(110) surface of molybdenum with one adatom, added Mo atom (originally bonded to 4 Mo) carrying 2 hfac, periodic surface cell, 1.75 nm² in area; r²SCAN+rVV10 (remark: a state may be metastable); number of bonds still linking the Mo atom to the surface 4